* clean (10-10) facet of GaN, ordered monolayer of the carboxylic acid C19H38O2 (R-COOH → RCOO* + H*, R = octadecyl, H* on a surface anion), 4.06 molecules/nm², 2 per cell: BEEF-vdW on rev-vdW-DF2 geometries (remark: this kind of calculation missed its lab check; such changes were mostly too negative) ΔWF upon coating (vacuum-level offset, band bending not included) -0.88 eV
* clean (110) facet of RuO2, ordered monolayer of the alcohol C8H18O (R-OH → RO* + H*, R = octyl, H* on a surface anion), 5.1 molecules/nm², 2 per cell: rev-vdW-DF2 (remark: this kind of calculation missed its lab check; r2SCAN+rVV10's magnetism here may be an artefact; such changes were mostly too negative; protons moved, so the layer isn't quite the equation's product; without spin, though the layer may be magnetic) coating-induced work function change -1.41 eV
* bare Ag(111) substrate, ordered monolayer of the phosphonic acid C6H6F9O3P (R-PO(OH)2 → RPO3H* + ½ H2, R = 1H,1H,2H,2H-perfluorohexyl), 2.32 molecules/nm², 1 per cell: r2SCAN+rVV10 on rev-vdW-DF2 geometries (remark: this kind of calculation missed its lab check; such changes were mostly too negative) coating-induced work function change 0.78 eV
* bare Rh(111) substrate, ordered monolayer of the alcohol C4H10O (R-OH → RO* + ½ H2, R = butyl), 4.02 molecules/nm², 1 per cell: BEEF-vdW on rev-vdW-DF2 geometries (remark: this kind of calculation missed its lab check; such changes were mostly too negative) coating-induced work function change -1.86 eV
* bare Ir(111) substrate, ordered monolayer of the carboxylic acid C9H18O2 (R-COOH → RCOO* + ½ H2, R = octyl), 5.24 molecules/nm², 1 per cell: rev-vdW-DF2 (remark: this kind of calculation missed its lab check; such changes were mostly too negative) coating-induced work function change -2.29 eV
* bare rutile TiO2(110), ordered monolayer of the sulfonic acid C10H5F17O3S (R-SO3H → RSO3* + H*, R = 1H,1H,2H,2H-perfluorodecyl, H* on a surface anion), 2.61 molecules/nm², 1 per cell: rev-vdW-DF2 (remark: this kind of calculation missed its lab check; sensitive to the slab's thickness; such changes were mostly too negative) ΔWF upon coating (vacuum-level offset, band bending not included) -0.15 eV
* bare hex-La2O3(0001), ordered monolayer of the thiol C12H26S (R-SH → RS* + H*, R = dodecyl, H* on a surface anion), 2.99 molecules/nm², 2 per cell: BEEF-vdW on rev-vdW-DF2 geometries (remark: this kind of calculation missed its lab check; such changes were mostly too negative; includes a rearrangement of the surface) ΔWF upon coating (vacuum-level offset, band bending not included) -0.02 eV
* hydroxyl-terminated α-Al2O3(0001) (bridging OH, 15.3 nm⁻²), ordered monolayer of the aminosilane C10H12F5NSi (O-H* + R-SiMe2(NMe2) → O-SiMe2R* + HNMe2, R = pentafluorophenyl), 2.56 molecules/nm², 2 per cell: optB88-vdW on rev-vdW-DF2 geometries (remark: this kind of calculation missed its lab check; such changes were mostly too negative) ΔWF upon coating (vacuum-level offset, band bending not included) 1.51 eV
* bare Pd(111) substrate, ordered monolayer of the phosphonic acid C6H7O3P (R-PO(OH)2 → RPO3H* + ½ H2, R = phenyl), 5.09 molecules/nm², 2 per cell: rev-vdW-DF2 (remark: this kind of calculation missed its lab check; r2SCAN+rVV10's magnetism here may be an artefact; such changes were mostly too negative; without spin, though the layer may be magnetic) coating-induced work function change -1.95 eV
* clean (10-10) facet of AlN, ordered monolayer of the thiol C2H6S (R-SH → RS* + H*, R = ethyl, H* on a surface anion), 4.32 molecules/nm², 2 per cell: r2SCAN+rVV10 on rev-vdW-DF2 geometries (remark: this kind of calculation missed its lab check; such changes were mostly too negative) ΔWF upon coating (vacuum-level offset, band bending not included) -0.47 eV
* bare tetragonal SrTiO3(001), SrO-ended, ordered monolayer of the thiol C12H26S (R-SH → RS* + H*, R = dodecyl, H* on a surface anion), 4.95 molecules/nm², 3 per cell: BEEF-vdW on rev-vdW-DF2 geometries (remark: this kind of calculation missed its lab check; such changes were mostly too negative; protons moved, so the layer isn't quite the equation's product) ΔWF upon coating (vacuum-level offset, band bending not included) 2.04 eV
* bare Ti(0001) substrate, ordered monolayer of the phosphonic acid C10H6F17O3P (R-PO(OH)2 → RPO3H* + ½ H2, R = 1H,1H,2H,2H-perfluorodecyl), 2.25 molecules/nm², 1 per cell: optB88-vdW on rev-vdW-DF2 geometries (remark: this kind of calculation missed its lab check; r2SCAN+rVV10's magnetism here may be an artefact; such changes were mostly too negative; noisy by about 0.05 eV; without spin, though the layer may be magnetic) coating-induced work function change -0.81 eV
* bare Au(111) substrate, ordered monolayer of C6H6O (R-OH → RO* + ½ H2, R = phenyl), 3.43 molecules/nm², 1 per cell: rev-vdW-DF2 (remark: this kind of calculation missed its lab check; such changes were mostly too negative; without the herringbone reconstruction) coating-induced work function change -0.50 eV
* bare Cu(110) substrate, ordered monolayer of the carboxylic acid C9H18O2 (R-COOH → RCOO* + ½ H2, R = octyl), 5.58 molecules/nm², 1 per cell: r2SCAN+rVV10 on rev-vdW-DF2 geometries (remark: this kind of calculation missed its lab check; such changes were mostly too negative; a thicker slab binds a little more weakly) coating-induced work function change -0.05 eV
* bare Pt(111), ordered monolayer of the phosphonic acid C6H6F9O3P (R-PO(OH)2 → RPO3H* + ½ H2, R = 1H,1H,2H,2H-perfluorohexyl), 3 molecules per nm², 1 per cell: BEEF-vdW on rev-vdW-DF2 geometries (remark: this kind of calculation missed its lab check; such changes were mostly too negative) coating-induced work function change 0.03 eV
* clean (110) facet of RuAl, ordered monolayer of the sulfonic acid C10H5F17O3S (R-SO3H → RSO3* + ½ H2, R = 1H,1H,2H,2H-perfluorodecyl), 3.19 molecules/nm², 2 per cell: r2SCAN+rVV10 on rev-vdW-DF2 geometries (remark: this kind of calculation missed its lab check; r2SCAN+rVV10's magnetism here may be an artefact; such changes were mostly too negative) coating-induced work function change 0.51 eV